amorphous form of In2O3, In atom (bonded to 5 O and 1 H; to 5 O without the defect; 2.08 Å from the defect) at interstitial H (charge -1; as H on metal; nearest metals In at 2.0 Å, In at 2.1 Å, In at 2.4 Å, In at 2.8 Å and In at 3.3 Å); HSE06 on r2SCAN geometries (remark: such values missed their lab check, which had only other elements; a learned potential made the glass; usually not the lowest form at this charge); ¹¹⁵In quadrupole coupling C_Q (eQV_zz/h): -156 MHz
a-In-Zn-O (cation ratio In:Zn = 1:2), In atom (bonded to 6 O; 3.76 Å from the defect) at an O vacancy holding two H (charge +2; as one H on metal and a hydroxyl; the missing O was bonded to 1 In and 3 Zn; nearest metals Zn at 1.9 Å, Zn at 2.0 Å, In at 2.2 Å, Zn at 2.2 Å and Zn at 2.8 Å); HSE06 on r2SCAN geometries (remark: such values missed their lab check, which had only other elements; a learned potential made the glass; the sign means little, as η is near 1); ¹¹⁵In quadrupole coupling C_Q (eQV_zz/h): -157 MHz
amorphous phase of InGaZnO4 (3 K/ps quench), In atom (bonded to 6 O at 2.07 to 2.27 Å), defect-free quenched configuration #6; r²SCAN (remark: such values missed their lab check, which had only other elements; a learned potential made the glass; the sign means little, as η is near 1); ¹¹⁵In quadrupole coupling C_Q (eQV_zz/h): 94 MHz; electric field gradient asymmetry parameter: 0.94
amorphous multicomponent oxide with In, Ga and Zn cations in a mole ratio of 2:1:1, In atom (bonded to 6 O; 3.91 Å from the defect) at an O vacancy holding one H (charge -1; as H on metal; the missing O was bonded to 1 In, 1 Ga and 1 Zn; nearest metals Ga at 1.5 Å, In at 1.8 Å, Zn at 2.1 Å, In at 3.6 Å and In at 3.6 Å); LAK on r2SCAN geometries (remark: such values missed their lab check, which had only other elements; a learned potential made the glass; it may ionize in a larger cell; metals trap two of the electrons, and in HSE06 such forms are almost never as stable as charge +1); ¹¹⁵In quadrupole coupling C_Q (eQV_zz/h): -105 MHz
amorphous In-Ga-Zn oxide (In:Ga:Zn = 1:1:2), In atom (bonded to 5 O and 1 H; to 6 O without the defect; 2.04 Å from the defect) at an O vacancy holding one H (charge +1; as H on metal; the missing O was bonded to 2 In and 2 Zn; nearest metals Zn at 1.7 Å, In at 2.2 Å, In at 2.5 Å, Zn at 2.7 Å and Ga at 3.2 Å); LAK on r2SCAN geometries (remark: such values missed their lab check, which had only other elements; a learned potential made the glass; the sign means little, as η is near 1); ¹¹⁵In quadrupole coupling C_Q (eQV_zz/h): 207 MHz
amorphous In-Ga-Zn oxide (In:Ga:Zn = 2:1:2), In atom (bonded to 4 O at 1.99 to 2.10 Å), defect-free, quenched sample 7; r²SCAN (remark: such values missed their lab check, which had only other elements; a learned potential made the glass); ¹¹⁵In quadrupole coupling C_Q (eQV_zz/h): -296 MHz; electric field gradient asymmetry parameter: 0.55
a-In-Zn-O (cation ratio In:Zn = 2:1), In atom (bonded to 6 O at 2.09 to 2.40 Å), defect-free quenched configuration #6; HSE06 on r2SCAN geometries (remark: such values missed their lab check, which had only other elements; a learned potential made the glass); ¹¹⁵In quadrupole coupling C_Q (eQV_zz/h): -286 MHz
amorphous multicomponent oxide with In, Ga and Zn cations in a mole ratio of 10:1:1, In atom (bonded to 5 O; 2.76 Å from the defect) at interstitial H (charge -1; as H on metal; nearest metals In at 1.8 Å, Zn at 2.2 Å, In at 2.8 Å, In at 3.2 Å and In at 3.2 Å); LAK on r2SCAN geometries (remark: such values missed their lab check, which had only other elements; a learned potential made the glass; usually not the lowest form at this charge; includes a lasting rearrangement of the glass; the sign means little, as η is near 1); ¹¹⁵In quadrupole coupling C_Q (eQV_zz/h): 276 MHz
amorphous multicomponent oxide with In, Ga and Zn cations in a mole ratio of 3:1:1, In atom (bonded to 5 O at 2.08 to 2.27 Å), defect-free quenched configuration #5; HSE06 on r2SCAN geometries (remark: such values missed their lab check, which had only other elements; a learned potential made the glass); ¹¹⁵In quadrupole coupling C_Q (eQV_zz/h): -203 MHz
a-In-Ga-O (cation ratio In:Ga = 1:2), In atom (bonded to 6 O at 2.07 to 2.53 Å), defect-free quenched configuration #4; HSE06 on r2SCAN geometries (remark: such values missed their lab check, which had only other elements; a learned potential made the glass); ¹¹⁵In quadrupole coupling C_Q (eQV_zz/h): -174 MHz
amorphous In-Zn oxide (In:Zn = 5:1), In atom (bonded to 5 O and 1 H; to 5 O without the defect; 2.04 Å from the defect) at interstitial H (charge -1; as H on metal; nearest metals In at 1.9 Å, In at 2.0 Å, In at 2.8 Å, Zn at 3.0 Å and In at 3.2 Å); HSE06 on r2SCAN geometries (remark: such values missed their lab check, which had only other elements; a learned potential made the glass; usually not the lowest form at this charge; includes a lasting rearrangement of the glass); ¹¹⁵In quadrupole coupling C_Q (eQV_zz/h): 167 MHz
a-In-Ga-O (cation ratio In:Ga = 2:1), In atom (bonded to 5 O; 2.67 Å from the defect) at interstitial H (charge +1; as a hydroxyl; nearest metals In at 2.3 Å, In at 2.6 Å, In at 2.7 Å, In at 2.7 Å and Ga at 3.0 Å); LAK on r2SCAN geometries (remark: such values missed their lab check, which had only other elements; a learned potential made the glass); ¹¹⁵In quadrupole coupling C_Q (eQV_zz/h): 188 MHz